Calculated properties

Calculations on the reaction [C2F3O2]* + MoO2Cl2 → Cl* + [C2F3O2]MoO2Cl* at a full inhibitor layer of CF3COOH (bound by CF3COOH + OH* → C2O2F3* + H2O; 3.6 per nm²), less one molecule per cell, on amorphous Al2O3 surface bearing 7.2 OH groups per nm² (simulation cell cross-section 1.11 nm²) with r2SCAN+rVV10 (remark: one patch of a glass that a learned potential made; the slab has a lower form) yield a q_Bader of the reacting Al atom at the transition state of 2.58 e, a q_Bader of the reacting O atom at the transition state of -1.29 e, a q_Bader of the reacting Mo atom at the transition state of 2.59 e and a q_Bader of the reacting Cl atom at the transition state of -0.71 e.
With r2SCAN+rVV10, we obtain for the reaction SiMe3(NMe2) → SiMe3* + NMe2* (dissociative adsorption) on pristine AlN(10-10) surface (periodic surface cell, 0.93 nm²) a Bader charge of reacting Al (TS) of 2.50 e and a Bader charge of reacting Si (TS) of 2.90 e.
Calculations on the reaction O-AlMe(OiPr)* + H2O + H2O → O-Al(OH)(OiPr)* + CH4 + H2O (co-reactant's ligand exchange; following O-H* + AlMe2(OiPr) → O-AlMe(OiPr)* + CH4; the grafted Al is bonded to one O and one OH of the surface) on SiO2(101) surface (α-cristobalite) bearing 4.9 OH/nm² as single silanols (periodic surface cell, 1.63 nm²) with r2SCAN+rVV10 yield a Bader charge of reacting Al (TS) of 2.55 e and a Bader charge of reacting C (TS) of -0.72 e.
With r2SCAN+rVV10, we obtain for the reaction AlMe3 → AlMe2* + Me* (AlMe3 = trimethylaluminium) at a full inhibitor layer of bis(dimethylamino)dimethylsilane (bound by SiMe2(NMe2)2 → SiC6H17N2* + ½ H2; 1.9 per nm²), less one molecule per cell, on bare Ru(0001) slab (simulation cell cross-section 1.57 nm²) (remark: an unconfirmed saddle) a q_Bader of the reacting Al atom at the transition state of 2.12 e and a q_Bader of the reacting C atom at the transition state of -0.42 e.